crystal  symmetry  method  remark  mixing energy relative to NbW3Se8 and NbW3S8 in the Pm structure [meV atom⁻¹]
Nb1 S5 Se3 W3  Pm  r²SCAN  doubtful: it includes the strain energy of another functional's geometry  -3.115